{"formula": "NaBa₂AgBr₆", "sg": "R3", "case": "under 2 GPa", "xc": "DD-r²SCANH", "computed energy band gap [eV]": 5.54}
{"formula": "Pb2CdS3", "sg": "Immm", "xc": "rVV10+SOC", "formation energy [eV/atom]": -0.59}